DFT results

## rhombohedral HgS2Sn (#160)
DFT-PBEsol results
bulk modulus: 43 GPa

## rhombohedral AlNaO6PbSn (#146)
DFT-PBEsol results
bulk modulus: 130 GPa